According to r2SCAN+rVV10 with HSE06 band edges, ZnF2(100) on top of CuGaO2(11-20) has a valence band offset of ZnF2 with respect to CuGaO2 of -3.35 eV and a conduction band offset of ZnF2 with respect to CuGaO2 of 0.364 eV.
At the r2SCAN+rVV10 with HSE06 band edges level, La2Si2O7(001) on top of RbErO2(10-11) (remark: 4f levels left out) shows a valence band offset of La2Si2O7 with respect to RbErO2 of -1.15 eV and a conduction band offset of La2Si2O7 with respect to RbErO2 of 0.708 eV.
At the r2SCAN+rVV10 with HSE06 band edges level, the PtTe2/1L BiOBr junction (remark: this method failed a lab check: a barrier's change between two contacts, against spectra) shows a Schottky barrier Φ_n of -0.218 eV and a Schottky barrier Φ_p of 3.33 eV.
According to HSE06+SOC, the junction between Al0.625Ga0.375As0.5P0.5 and AlP (substrate: GaP(110)) has a conduction band offset of AlP with respect to Al0.625Ga0.375As0.5P0.5 of -0.182 eV, a valence band offset of Al0.625Ga0.375As0.5P0.5 with respect to AlP of 0.652 eV, a theoretical band gap E_g of Al0.625Ga0.375As0.5P0.5 of 1.72 eV and a theoretical band gap E_g of AlP of 2.19 eV.
According to r2SCAN+rVV10 with HSE06 band edges, a film of Os(0001) on WO3(010) has a Schottky barrier Φ_n of 0.0663 eV.
According to r2SCAN+rVV10 with HSE06 band edges, PrOCl(001) on top of Cu2CdSiTe4(001) (remark: 4f levels left out) has a valence band offset of PrOCl with respect to Cu2CdSiTe4 of -3.21 eV and a conduction band offset of PrOCl with respect to Cu2CdSiTe4 of 1.54 eV.
At the r2SCAN+rVV10 with HSE06 band edges level, ZnSnAs2(110) on top of CaH2(100) shows a valence band offset of ZnSnAs2 with respect to CaH2 of 1.86 eV and a conduction band offset of ZnSnAs2 with respect to CaH2 of -1.62 eV.
According to r2SCAN+rVV10, a TiAl3(101)/BaSe(100) junction has a d_min (film–substrate) of 2.52 Å and an interface dipole barrier of 1.58 eV.
According to r2SCAN+rVV10, a MgSe2(100)/SnO2(110) junction has a work of interfacial separation of 1.33 J/m^2, a d_min (film–substrate) of 2.02 Å and an interface dipole barrier of -0.796 eV.
According to r2SCAN+rVV10 with HSE06 band edges, cubic GaN(110) on top of SnS2(0001), fit 2 has a valence band offset of GaN with respect to SnS2 of 1.02 eV and a conduction band offset of GaN with respect to SnS2 of 1.74 eV.
According to r2SCAN+rVV10, P-3m1 HfS2(0001) on C2/m In2Si2O7(010) has a work of interfacial separation of 0.483 J/m^2, a d_min (film–substrate) of 2.60 Å and an interface dipole barrier of -0.750 eV.
According to r2SCAN+rVV10, a vertical BiClTe/ZrS3 heterostructure of monolayers has an interlayer binding energy per unit area of 13.7 meV/Å^2, an interlayer separation of 3.54 Å and an interfacial dipole step ΔV of 0.00317 eV.
At the r2SCAN+rVV10 with HSE06 band edges level, an Au(110) contact on BaS3(100), fit 3 (remark: this method failed a lab check: a barrier's change between two metals on one substrate) shows a Schottky barrier Φ_n of 1.05 eV and a Schottky barrier Φ_p of 1.40 eV.
According to r2SCAN+rVV10 with HSE06 band edges, a LaS(100) contact on CaCN2(01-12) (remark: this method failed a lab check: a barrier's change between two metals on one substrate) has a Schottky barrier Φ_n of 1.22 eV and a Schottky barrier Φ_p of 3.63 eV.
According to r2SCAN+rVV10, a Ca(110)/CdP2(100) junction has a d_min (film–substrate) of 2.76 Å and an interface dipole barrier of -0.475 eV.
According to r2SCAN meta-GGA, Ca2MgNi16 (R3m, no. 160) has a r2SCAN-calculated adhesion work of the interface with (0001) sapphire of 1.54 J/m^2 and a W_adh/(2γ_film) on a sapphire(0001) substrate calculated with r²SCAN of 0.42.
At the r2SCAN+rVV10 with HSE06 band edges level, ZnSnSb2(110) on top of YF3(010) shows a valence band offset of ZnSnSb2 with respect to YF3 of 6.18 eV and a conduction band offset of ZnSnSb2 with respect to YF3 of -3.77 eV.
At the r2SCAN+rVV10 level, P63/mcm Y5Si3(10-10) on Fm-3m VN(100) shows a work of interfacial separation of 2.27 J/m^2, a d_min (film–substrate) of 2.25 Å and a ΔΦ (Y5Si3 relative to VN) of -0.791 eV.
According to r2SCAN+rVV10 with HSE06 band edges, Pbca PdSe2(001) on Pm-3m BaSnO3(100) has a valence band offset of PdSe2 with respect to BaSnO3 of 1.32 eV.
At the r2SCAN with HSE06 band edges level, PdGe in contact with In2AsP(110) (remark: this method failed a lab check: a barrier's change between two contacts on one III–V crystal; this method failed a lab check: a barrier's change between two nitrides or other such compounds on Si or Ge) shows a Schottky barrier Φ_n of -0.0453 eV and a Schottky barrier Φ_p of 0.796 eV.
According to r2SCAN+rVV10 with HSE06 band edges, a Ru7B3(10-10) contact on AgScSe2(10-12) (remark: this method failed a lab check: a barrier's change between two metals on one substrate) has a Schottky barrier Φ_n of 0.650 eV and a Schottky barrier Φ_p of 0.700 eV.
At the r2SCAN+rVV10 with HSE06 band edges level, a Ti5Si4(100) contact on BaO2H2(011) (remark: this method failed a lab check: a barrier's change between two metals on one substrate) shows a Schottky barrier Φ_n of 2.31 eV and a Schottky barrier Φ_p of 4.17 eV.
According to r2SCAN+rVV10, a SrTiO3(100)/BiOI(001) junction has a work of interfacial separation of 0.405 J/m^2, a d_min (film–substrate) of 3.15 Å and an interface dipole barrier of 0.773 eV.
At the r2SCAN+rVV10 with HSE06 band edges level, P21/m TaSe3(001) on F-43m AlP(110) (remark: this method failed a lab check: a barrier's change between two metals on one substrate) shows a Schottky barrier Φ_n of 0.633 eV and a Schottky barrier Φ_p of 1.63 eV.
At the r2SCAN+rVV10 level, bilayer NbSe2Br2 shows an out-of-plane interlayer stiffness of 42.3 GPa/nm, a tangential stiffness of 11.7 GPa/nm and a vertical distance between the layers' facing surface atoms of 2.33 Å.
According to HSE06+SOC, the junction between In0.4375Al0.5625As0.125P0.875 and In0.1875Al0.5Ga0.3125As0.375P0.625 (substrate: GaAs(001)) has a conduction band offset of In0.1875Al0.5Ga0.3125As0.375P0.625 with respect to In0.4375Al0.5625As0.125P0.875 of 0.00756 eV, a valence band offset of In0.4375Al0.5625As0.125P0.875 with respect to In0.1875Al0.5Ga0.3125As0.375P0.625 of -0.172 eV, a theoretical band gap E_g of In0.4375Al0.5625As0.125P0.875 of 2.11 eV and a theoretical band gap E_g of In0.1875Al0.5Ga0.3125As0.375P0.625 of 1.95 eV.
According to a dielectric-dependent hybrid+SOC, the junction between BiScO3 and Ba0.5Pb0.5Zr0.5Sn0.5O3 (substrate: Ba0.5Pb0.5Zr0.5Sn0.5O3(001)) (remark: this method failed a lab check: barrier for electrons) has a conduction band offset of Ba0.5Pb0.5Zr0.5Sn0.5O3 with respect to BiScO3 of 0.751 eV.
According to r2SCAN+rVV10, a CuGaSe2(110)/Si3Ge(112) [diamond structure (110)] junction has a work of interfacial separation of 1.93 J/m^2, a d_min (film–substrate) of 2.24 Å and an interface dipole barrier of -0.213 eV.
According to r2SCAN+rVV10, a Mo2N(001)/cubic CdSe(100) junction has a d_min (film–substrate) of 2.65 Å and an interface dipole barrier of -2.34 eV.
At the r2SCAN+rVV10 with HSE06 band edges level, CuInO2(01-12) on top of hexagonal CdS(10-10) shows a valence band offset of CuInO2 with respect to CdS of 0.817 eV and a conduction band offset of CuInO2 with respect to CdS of 0.312 eV.
At the r2SCAN+rVV10 with HSE06 band edges level, GaAs(110) on top of Sr3As4(010) shows a valence band offset of GaAs with respect to Sr3As4 of -0.0804 eV and a conduction band offset of GaAs with respect to Sr3As4 of 0.0949 eV.
According to r2SCAN+rVV10, a MoP2(010)/TiC(100) junction has a work of interfacial separation of 1.61 J/m^2, a d_min (film–substrate) of 1.77 Å and a ΔΦ (MoP2 relative to TiC) of 0.366 eV.